Simulation summary

Q: What does TM give for Sr2Ni3 (P-3m1)?
A: The calculated energy gap is 0.00 eV.

Q: What does PET-OMAD-S (machine-learned potential) give for SrRhZnIn (R3m)?
A: The elastic modulus C44 is 16.29 GPa, the Poisson's ratio (Voigt–Reuss–Hill average) is 0.339, the longitudinal wave speed c_L in a polycrystal is 3.407 km s⁻¹, the transverse elastic wave velocity in the polycrystal is 1.683 km s⁻¹ and the Debye temperature derived from elastic moduli is 195.9 K.

Task: estimate the HSE result for a LaCuS2(11-20) slab (P3m1) (thickness t = 8.1 Å).
Answer: calculated lowest direct bandgap 2.938 eV

Task: estimate the rVV10 result for a 2D sheet of SnTeS4 (C2/m) (3 layers thick).
Answer: E_vac − E_CBM 5.53 eV

Q: What does HSEsol give for a La2Pd6B(0001) slab (R-3m) (thickness t = 10.3 Å)?
A: The electronic DOS in a window of about ±0.2 eV centered on the Fermi energy is 0.264 states/eV per atom.

Q: What does HSE give for an YGaSe2(11-20) slab (R-3m) (thickness t = 8.1 Å)?
A: The calculated energy gap is 1.76 eV.

Q: What does r²SCAN give for a sulfur substitutional on nitrogen (S_N) (next to 3 Sc and 3 Ti) in Sc2Ti2N3 (P-1) (1-in-15 replacement)?
A: The energy of substitution is 1.88 eV.

Task: estimate the r²SCAN result for Mg substituting for Si (site 4 of 5) in 15R-SiC (R3m) (1 in 35).
Answer: total magnetic moment per cell 2 Bohr magnetons and largest atomic spin magnetic moment 0.335 Bohr magnetons